Task: estimate the a mean-field microkinetic model on rev-vdW-DF2 (worse than guessing on published processes) result for thermal ALD of Mo on Mo(110) in ABC cycles (A = MoHCp(CO)3, B = O2, C = H2) (doses: 10 Pa for 2 s then 100 Pa for 10 s then 100 Pa for 10 s, with 5 s purges) (remark: this model missed its lab check; the model has no sink for the precursor's carbon, so any that stays limits growth; saturation is unsure, as dense layers rebuild the surface; self-limited growth).
Answer: net areal density of Mo atoms added per cycle at 400 °C 3.8 atoms/nm²

Task: estimate the a mean-field microkinetic model on r2SCAN+rVV10//rev-vdW-DF2 (worse than guessing on published processes) result for thermal ALD of Mo3Si on Si-terminated Mo3Si(110) from Mo((CH3)3CN)2(N(CH3)2)2, then SiH4, then H2 (doses: 10 Pa for 2 s then 100 Pa for 10 s then 100 Pa for 10 s, with 5 s purges) (remark: this model missed its lab check; growth from the precursor alone may be false; the model has no sink for the precursor's carbon, so any that stays limits growth; saturation is unsure, as dense layers rebuild the surface; unlimited, CVD-like growth from an endless supply of gas, off the film's composition, with solid Si3N4 favoured; the precursor alone deposits more if its residues can form a compound).
Answer: net areal density of Mo atoms added per cycle at 400 °C 4.2 atoms/nm² and net areal density of Si atoms added per cycle at 400 °C 8.5 atoms/nm²

Q: What does a mean-field microkinetic model on RPBE//rev-vdW-DF2 (worse than guessing on published processes) give for the MoSi2 film grown by thermal ALD from sequential Mo(C6H6)2 and SiH3N(CH3)2 exposures, in that order, on Si-terminated tetragonal-phase MoSi2(112) (doses: 10 Pa for 2 s then 100 Pa for 10 s, with 5 s purges) (remark: this model missed its lab check; the model has no sink for the precursor's carbon, so any that stays limits growth; saturation is unsure, as dense layers rebuild the surface; no growth of MoSi2; that may be false, as this functional puts deposition too far uphill)?
A: The net areal density of Mo atoms added per cycle at 100 °C is 0.00 atoms/nm², the net areal density of Si atoms added per cycle at 100 °C is 0.00 atoms/nm², the net areal density of Mo atoms added per cycle at 200 °C is 0.00 atoms/nm², the net areal density of Si atoms added per cycle at 200 °C is 0.00 atoms/nm², the net areal density of Mo atoms added per cycle at 300 °C is 0.00 atoms/nm² and the net areal density of Si atoms added per cycle at 300 °C is 0.00 atoms/nm².